Calculated properties

Within r²SCAN, VW (P4/nmm, #129) is found to have an interband imaginary permittivity ε″ at 0.5 eV of 51, an interband imaginary permittivity ε″ at 0.75 eV of 35, an interband imaginary permittivity ε″ at 1 eV of 24, an interband imaginary permittivity ε″ at 1.25 eV of 24, an interband imaginary permittivity ε″ at 1.5 eV of 27 and an interband imaginary permittivity ε″ at 2 eV of 24. Within r²SCAN, SrYZn2 (P4/mmm, #123) is found to have an interband imaginary permittivity ε″ at 0.5 eV of 28, an interband imaginary permittivity ε″ at 0.75 eV of 31, an interband imaginary permittivity ε″ at 1 eV of 29, an interband imaginary permittivity ε″ at 1.25 eV of 22, an interband imaginary permittivity ε″ at 1.5 eV of 18 and an interband imaginary permittivity ε″ at 2 eV of 14. Within r²SCAN, ordered Mg0.8Zn0.2Cu (P4/mmm, #123) is found to have an interband imaginary permittivity ε″ at 0.5 eV of 45, an interband imaginary permittivity ε″ at 0.75 eV of 23, an interband imaginary permittivity ε″ at 1 eV of 11, an interband imaginary permittivity ε″ at 1.25 eV of 8.7, an interband imaginary permittivity ε″ at 1.5 eV of 9.9 and an interband imaginary permittivity ε″ at 2 eV of 18. SrPtAuAl2 (P4/nmm, #129) was studied in r²SCAN, where its interband imaginary permittivity ε″ at 0.5 eV equals 92, its interband imaginary permittivity ε″ at 0.75 eV equals 61, its interband imaginary permittivity ε″ at 1 eV equals 42, its interband imaginary permittivity ε″ at 1.25 eV equals 34, its interband imaginary permittivity ε″ at 1.5 eV equals 23 and its interband imaginary permittivity ε″ at 2 eV equals 12. Ta3WRu2 (Imma, #74) was studied in r²SCAN, where its interband imaginary permittivity ε″ at 0.5 eV equals 78, its interband imaginary permittivity ε″ at 0.75 eV equals 41, its interband imaginary permittivity ε″ at 1 eV equals 35, its interband imaginary permittivity ε″ at 1.25 eV equals 35, its interband imaginary permittivity ε″ at 1.5 eV equals 38 and its interband imaginary permittivity ε″ at 2 eV equals 32. BaMgRhIn3 (Pmma) was studied in r²SCAN, where its interband imaginary permittivity ε″ at 3 eV equals 11 and its interband imaginary permittivity ε″ at 5 eV equals 5.4. W2FePt (I4/mmm, #139) was studied in r²SCAN, where its interband imaginary permittivity ε″ at 0.5 eV equals 91, its interband imaginary permittivity ε″ at 0.75 eV equals 53, its interband imaginary permittivity ε″ at 1 eV equals 58, its interband imaginary permittivity ε″ at 1.25 eV equals 52, its interband imaginary permittivity ε″ at 1.5 eV equals 43 and its interband imaginary permittivity ε″ at 2 eV equals 28. Within r²SCAN+rVV10, CaAu2Sb2 (P21/m, #11) is found to have an interband imaginary permittivity ε″ at 3 eV of 16 and an interband imaginary permittivity ε″ at 5 eV of 5.8. Mg2Zn2Al (P4/mbm, #127) was studied in r²SCAN, where its interband imaginary permittivity ε″ at 0.5 eV equals 68, its interband imaginary permittivity ε″ at 0.75 eV equals 37, its interband imaginary permittivity ε″ at 1 eV equals 55, its interband imaginary permittivity ε″ at 1.25 eV equals 60, its interband imaginary permittivity ε″ at 1.5 eV equals 27 and its interband imaginary permittivity ε″ at 2 eV equals 14. DyNi2Si2 (I4/mmm) was studied in r²SCAN, where its interband imaginary permittivity ε″ at 0.5 eV equals 53, its interband imaginary permittivity ε″ at 0.75 eV equals 42, its interband imaginary permittivity ε″ at 1 eV equals 24, its interband imaginary permittivity ε″ at 1.25 eV equals 15, its interband imaginary permittivity ε″ at 1.5 eV equals 13 and its interband imaginary permittivity ε″ at 2 eV equals 9.5. HfAgAuZn (F-43m, #216) was studied in r²SCAN, where its interband imaginary permittivity ε″ at 3 eV equals 13 and its interband imaginary permittivity ε″ at 5 eV equals 11. Within r²SCAN, ScPd8Ag2 (C2/m, #12) is found to have an interband imaginary permittivity ε″ at 0.5 eV of 64, an interband imaginary permittivity ε″ at 0.75 eV of 51, an interband imaginary permittivity ε″ at 1 eV of 41, an interband imaginary permittivity ε″ at 1.25 eV of 37, an interband imaginary permittivity ε″ at 1.5 eV of 31 and an interband imaginary permittivity ε″ at 2 eV of 24.